First-principles data

Within r²SCAN+rVV10 with HSE06 band edges, R-3c AlF3(01-12) on R3m Sb2TeSe2(0001) is found to have a valence offset (film less substrate) of -8.34 eV and a conduction offset (film less substrate) of 1.90 eV.
ZrSi2/GaP(001) was studied in r²SCAN with HSE06 band edges (remark: this method failed a lab check: a barrier's change between two contacts on one III–V crystal; this method failed a lab check: a barrier's change between two nitrides or other such compounds on Si or Ge), where its electron barrier equals 1.13 eV and its hole barrier equals 1.10 eV.
RhBi on β-Ga2O3(100) was studied in r²SCAN, where its interface energy equals 0.99 J/m².
Within r²SCAN, Gd3Si5/Si(110), with interfacial Au is found to have an interface energy of 0.74 J/m².
the GaN–a-BeHfO3 interface was studied in r²SCAN with hybrid band edges (remark: a learned potential made the glass), where its hole barrier equals 1.175 eV.
Within r²SCAN+rVV10, cubic V3Ge(100) grown on fcc Ni(100) is found to have a work of separation of 5.21 J/m², a shortest distance across of 2.32 Å and a contact potential of -0.63 eV.
Within r²SCAN with hybrid band edges, the GaN–a-Zr0.6La0.4O1.1N0.47 interface (remark: a learned potential made the glass; this method failed a lab check: barrier for electrons) is found to have an electron barrier of 1.148 eV.
Within r²SCAN+rVV10, tetragonal zirconia-type HfO2(001) covered by Rh(111) is found to have a spacing of 1.96 Å.